Ba1 Nb2 O6 Sn1 (P4/mmm), -3% biaxial strain in the (001) plane, other dimensions held by GGA-PBEsol => mean nearest-neighbor separation 2.141 angstrom, smallest first-neighbour distance of tin 2.781 angstrom, first-shell Sn bond distance (max.) 2.803 angstrom